{"formula": "gaseous Hf(iPr)(OMe)3", "case": "name: isopropyltrimethoxohafnium", "xc": "binary-encounter-Bethe (BEB) theory on G0W0 levels//ωB97X-D3(BJ)", "remark": "not checked against measurements", "electron-impact total ionization cross section (TICS) at 10 eV [Å²]": 0.337, "electron-impact total ionization cross section (TICS) at 12 eV [Å²]": 1.47, "electron-impact total ionization cross section (TICS) at 15 eV [Å²]": 4.28, "electron-impact total ionization cross section (TICS) at 20 eV [Å²]": 10.7, "electron-impact total ionization cross section (TICS) at 30 eV [Å²]": 19.7, "electron-impact total ionization cross section (TICS) at 50 eV [Å²]": 27.2}
{"formula": "amorphous In-Ga-Zn oxide (In:Ga:Zn = 2:1:3)", "case": "O atom (bonded to 4 Zn; 3.48 Å from the defect) at interstitial H (charge +1; as a hydroxyl; nearest metals Zn at 2.4 Å, Zn at 2.5 Å, Zn at 2.6 Å, Ga at 2.9 Å and Zn at 3.2 Å)", "xc": "LAK on r2SCAN geometries", "remark": "such values missed their lab check; a learned potential made the glass; includes a lasting rearrangement of the glass", "¹⁷O quadrupole coupling constant (C_Q) [MHz]": 2.46}
{"formula": "KNbO3 with the perovskite structure", "case": "film orientation (110), biaxial strain -2%, space group Amm2 (No. 38), pseudocubic frame with a ≤ b", "xc": "PBEsol on r2SCAN+rVV10 geometries", "remark": "not checked against measurements", "mean O Born charge Z* parallel to a [e]": -2.96, "⟨Z*bb⟩ of O [e]": -2.96, "avg. O Born effective charge (BEC, cc component) [e]": -3.37}
{"formula": "cubic boron nitride", "sg": "F-43m", "case": "primary B recoil, primary knock-on atom with 4 bonds to N, directed along [-1 0.15 0.55], 46° from head-on with a bonded neighbor, aimed 0.7 Å wide of the N atom 2.9 Å ahead, 184-atom system at 0 K", "xc": "r2SCAN molecular dynamics", "maximum kinetic energy of any atom other than the PKA at a recoil energy of 35.7 eV [eV]": 8.8, "maximum kinetic energy of any atom other than the PKA at a recoil energy of 42.8 eV [eV]": 13.8, "maximum kinetic energy of any atom other than the PKA at a recoil energy of 51.4 eV [eV]": 20.2, "maximum kinetic energy of any atom other than the PKA at a recoil energy of 61.6 eV [eV]": 27.8, "maximum kinetic energy of any atom other than the PKA at a recoil energy of 74 eV [eV]": 36.2, "maximum kinetic energy of any atom other than the PKA at a recoil energy of 88.7 eV [eV]": 44.3}
{"formula": "amorphous InGaZnO4 of low density (4.75 g/cm³)", "case": "O atom (bonded to 2 In and 1 Ga; 2.32 Å from the defect) at interstitial H (charge +1; as a hydroxyl; nearest metals Ga at 2.4 Å, Zn at 2.6 Å, In at 2.7 Å, Ga at 3.2 Å and Zn at 3.3 Å)", "xc": "DFT (r2SCAN)", "remark": "such values missed their lab check; a learned potential made the glass; includes a lasting rearrangement of the glass", "¹⁷O quadrupole coupling constant (C_Q) [MHz]": 4.11, "quadrupole asymmetry parameter η": 0.86}
{"formula": "the gas-phase dissociative ionization e⁻ + Pt(C2Me2)(CO)2 → Pt(CO)2⁺ + MeC≡CMe + 2 e⁻", "case": "C2Me2: 2-butyne", "xc": "ωB97M-V//ωB97X-D3(BJ)", "remark": "not checked against measurements; far from the other functionals", "thermodynamic threshold (T = 0 K) [eV]": 9.94}
{"formula": "cubic titanium(III) nitride", "sg": "Fm-3m", "case": "atomic copper adsorbed on the (100) surface, ideal unreconstructed (501) vicinal, 10.5 Å terraces, steps running along [010], Cu decorating the step at a linear density of 1/8.4 Å⁻¹ and bonded to 1 N and 2 Ti at the step edge, 1 N at the step foot and 1 subsurface Ti", "xc": "DFT-PBEsol", "remark": "converged only to about 0.04 eV", "WF shift vs. the pristine surface [eV]": 0.37}
{"formula": "a shorted capacitor of polar (Pca21) ZrO2 (111) between Ru(0001) electrodes", "case": "6 cation planes thick, hcp Ru strained to fit the film, abrupt single-domain model, polarization counted from cubic fluorite, with 1 O added for each outermost cation at its top interface, at the bottom electrode", "xc": "LDA on r2SCAN+rVV10 geometries", "remark": "the same calculation in r2SCAN+rVV10 missed its lab check; includes any change in the interface's bonding", "change in electron Schottky barrier height on polarization reversal (P away from minus toward the electrode) [eV]": -0.27}
{"formula": "W", "sg": "Pm-3n", "case": "interstitial I, most stable site, I next to 9 W, host W displaced off the lattice sites, I taken from I2 gas", "xc": "r2SCAN+rVV10 on rescaled r2SCAN geometries", "remark": "not checked against measurements; the small cell strains the interstitial, raising its energy", "solution energy E_sol excluding zero-point energy [eV]": 11.94, "heat of solution with the ZPE correction calculated in r2SCAN [eV]": 11.97}
{"formula": "Si3H8(ads) → SiH3SiHSiH3(ads) + H(ads) on Si-terminated CoSi2(111), CO-precovered at 3.6 nm⁻²", "case": "supercell area of 1.12 nm²", "xc": "harmonic transition-state theory on RPBE//rev-vdW-DF2", "remark": "any barrier to entering the layer is left out", "log10(reaction probability per collision from the gas) at 300 °C, site blocking by the layer ignored": -14.5}
{"formula": "process HOCl + SiH2(OH)(GeH3) → HCl + SiH2(OH)(OGeH3) in the aqueous phase", "case": "in pure water, 1 M undissociated molecules, continuum solvation only", "xc": "ωB97M-V/SMD//B3LYP-D4", "remark": "checked against only a few measurements", "Gibbs free energy of reaction at 25 °C [kJ/mol]": -376.7, "Eel(products) − Eel(reactants) [kJ/mol]": -382.3}
{"formula": "monoclinic hafnium(IV) oxide", "sg": "P21/c", "case": "C–Ca complex (C_O–Ca_Hf), charge -1, spin 1/2, on the O site with 3 Hf at a mean 2.08 Å, about C1 symmetry, nucleus: Hf with 6 O at 2.03 to 2.28 Å and 1 C at 2.22 Å, 2.22 Å from the atom with the most spin", "xc": "hybrid DFT (HSE06)", "spin-up minus spin-down electron count in the atom's Voronoi cell [electrons]": 0.014, "Nd↑ − Nd↓ in the atom's PAW sphere [electrons]": 0.008}
{"formula": "InN (0001) face covered with adsorbed hydrogen", "case": "reaction H2O(g) + H* → OH* + H2(g) (exchange with a surface group; the molecule's H atom bonds to the surface group's H atom, and the rest of the molecule stays on the surface) at a surface In atom, H-covered to 0.75 monolayer, 1.30 nm² periodic surface cell", "xc": "transition-state theory on rev-vdW-DF2//r2SCAN+rVV10", "remark": "not checked against measurements", "log10 r (r in s⁻¹ per free site), from the gas phase at 1 Torr and 550 °C": 4.8, "log10 r (r in s⁻¹ per free site), from the gas phase at 1 Torr and 700 °C": 4.6, "log₁₀ of the first-order rate constant for reaction from the adsorbed state, in s⁻¹, at 400 °C": 8.8, "log₁₀ of the first-order rate constant for reaction from the adsorbed state, in s⁻¹, at 550 °C": 9.6, "log₁₀ of the first-order rate constant for reaction from the adsorbed state, in s⁻¹, at 700 °C": 10.1}
{"formula": "cubic gallium(III) antimonide", "sg": "F-43m", "case": "primary Sb recoil, 4 Ga nearest neighbours, 144-atom supercell at 0 K, initial velocity ~3° from [111] and 68° from the vector to one of those neighbours, aimed to miss the Ga atom 4.5 Å ahead by 2.3 Å", "xc": "r2SCAN molecular dynamics", "remark": "not checked against measurements", "threshold displacement energy for any permanent damage [eV]": 11.4}
{"formula": "gas-phase insertion TaH3Cp2 + GeH2 → TaH2(GeH3)Cp2", "xc": "PW6B95-D3(BJ)//ωB97X-D3(BJ)", "remark": "the same calculation in ωB97M-V missed its lab check on activation energies", "enthalpy of the singlet transition state relative to the separated reactants at 298 K [kJ/mol]": -95.9}
{"formula": "Ni substituting for Si at the coincidence interface of Si-terminated NiSi2(111) with N-terminated TiN(111)", "case": "substituting on the most compressed Si site, one antisite atom per 0.88 nm², matched at 7:12 surface cells, rotated by 10.9°, TiN strained by -2.8% and -2.8%", "xc": "DFT (r2SCAN)", "remark": "not checked against measurements; an idealized interface, with no sites tried inside the TiN", "segregation energy relative to a substitutional site in bulk NiSi2 (negative = favorable segregation) [eV]": 1.75}
{"formula": "interstitial Ga near a-SiO2 on a-InGaZnO4, model 2", "case": "0.9 Å into the amorphous InGaZnO4 from interface 2, bonded to 5 O at charge +3, bonded to 3 O + 1 Si at charge +1, Fermi level at the VBM of amorphous InGaZnO4, against α-Ga", "xc": "DFT (r2SCAN)", "remark": "one site in one model; includes a wider rearrangement of the stack; not checked against measurements", "E_f (q = +1) [eV]": -1.43}
{"formula": "reaction in water of the OH⁻ anion with the silicon nitride model compound SiF3-NHSiH3 to break the Si–N bond", "case": "etchant 1 mol dm⁻³, 1 additional explicit solvent water, associative mechanism", "xc": "PBE0-D3(BJ)/SMD//B3LYP-D4", "remark": "this method missed its lab check; the change with temperature is unreliable; with so few waters the barrier may be far off; ωB97M-V's Si-N barriers are far below those from measured etch rates", "decadic logarithm of the Eyring–Polanyi rate per bond in s⁻¹ at 80 °C with etchant at 1 mol dm⁻³": 3.3}
{"formula": "a-In–Ga–Zn–O with cation ratio In:Ga:Zn = 3:2:1", "case": "O atom (bonded to 2 In, 1 Ga and 1 Zn; 3.56 Å from the defect) at interstitial H (charge +1; as a hydroxyl; nearest metals In at 2.5 Å, In at 2.5 Å, In at 2.6 Å, In at 3.1 Å and Ga at 3.3 Å)", "xc": "LAK on r2SCAN geometries", "remark": "such values missed their lab check; a learned potential made the glass; the sign means little, as η is near 1", "¹⁷O quadrupole coupling constant (C_Q) [MHz]": -1.91}
{"formula": "Hf0.5Zr0.5O2 + 3.12 at.% Ba (cation basis), orthorhombic Pbca, antipolar, with 1.56% of O sites empty to balance the dopant charge", "case": "in-plane cell vectors of the polar phase's (111) plane scaled by 0% biaxial strain, own orientation of lowest energy, one special quasi-random Zr16Hf15BaO63 cell", "xc": "r2SCAN+rVV10", "effective coordination number of Ba": 7.3, "mean interatomic distance from Ba to its bonded neighbors [Å]": 2.624, "effective coordination number of Hf": 6.7, "mean interatomic distance from Hf to its bonded neighbors [Å]": 2.131, "effective coordination number of Zr": 6.7, "mean interatomic distance from Zr to its bonded neighbors [Å]": 2.149}
{"formula": "the gas-phase ligand exchange Ti(N(CH3)2)4 + SiH2I2 → Ti(N(CH3)2)3I + SiH2IN(CH3)2", "xc": "ωB97M-V//ωB97X-D3(BJ)", "Eckart tunnelling factor κ at 100 °C for the highest TS": 1, "Eckart tunnelling factor κ at 200 °C for the highest TS": 1, "Eckart tunnelling factor κ at 300 °C for the highest TS": 1, "Eckart tunnelling factor κ at 400 °C for the highest TS": 1}
{"formula": "N2H4* → NH2NH* + H* step on an Ru(0001) slab with 3.1 Me-amd per nm² already adsorbed", "case": "1.59 nm² cell, Me-amd: N,N'-dimethylacetamidinate", "xc": "r2SCAN+rVV10//rev-vdW-DF2", "remark": "the same calculation in rev-vdW-DF2 missed its lab check on clean surfaces' barriers", "forward activation barrier from the adsorbed reactant [eV]": 0.84, "activation energy of the reverse reaction from the separately adsorbed products [eV]": 1.75}
{"formula": "gas-phase abstraction Ru(CH3)Cp(CO)2 + NH2 → Ru(CH2)Cp(CO)2 + NH3", "xc": "ωB97X-D3(BJ)", "entropy of reaction at 298 K and 1 bar [J/(mol K)]": 13.9, "change in zero-point energy on reaction [kJ/mol]": 2.5}
{"formula": "an extra Ir atom in amorphous ZnSnO3", "case": "charge +3, Fermi level at mid-gap, mean over cells' lowest sites", "xc": "r2SCAN+rVV10 on r2SCAN geometries", "remark": "not checked against measurements; a learned potential made the glass", "E_sol vs. bulk Ir [eV]": 0.46, "E_sol vs. isolated Ir atom [eV]": -7.11}